Computed values

Formula; System; Theory; Remark; Initial-state W 4f binding-energy shift caused by the defect (one atom 2.0 Å from the defect's centre, the 3rd highest in value of 3 sorts there) [eV]; Initial-state W 4f binding-energy shift caused by the defect (one atom 2.0 Å from the defect's centre, the 2nd highest in value of 3 sorts there) [eV]; Initial-state W 4f binding-energy shift caused by the defect (one atom 2.0 Å from the defect's centre, the highest in value of 3 sorts there) [eV]; Initial-state W 4f binding-energy shift caused by the defect (one atom 2.2 Å from the defect's centre) [eV]; Initial-state W 4f binding-energy shift caused by the defect (one atom 2.3 Å from the defect's centre) [eV]; Initial-state W 4f binding-energy shift caused by the defect (one atom 2.7 Å from the defect's centre) [eV]
W(110)/m-HfO2(010)/W(110) MIM structure with 5.6 added oxygen atoms per nm²; "interstitial O (3.5 Å into the electrode from the electrode's outer plane; nearest its centre are O at 0.0 Å, W at 2.0 Å and W at 2.0 Å) in a stack"; PBEsol on r2SCAN geometries; "atoms' shifts narrowly missed their lab check; one small model of the interface"; -0.01; 0.08; 0.25; 0.35; 0.29; 0.04